Simulation summary

Q: What does PW91 give for W4Mo3 in C2/m?
A: The average DOS within approximately ±0.2 eV of the Fermi level is 0.542 states/eV per atom.

Task: estimate the DFT (LDA) result for PbSiGe2 in P3m1 (-1.5% equibiaxial strain in (0001)).
Answer: total density of states (TDOS) at E_F 0.243 states/eV per atom

Task: estimate the r2SCAN+rVV10 result for PbSi4CGe4 in Imm2 (remark: doubtful: it includes the strain energy of another functional's geometry).
Answer: heat of formation 0.31 eV per atom

Task: estimate the PBE+D3 result for Mg3N2O8 in P21/c (+2% [001] uniaxial strain, lateral dimensions fixed).
Answer: calculated E_g^dir 4.828 eV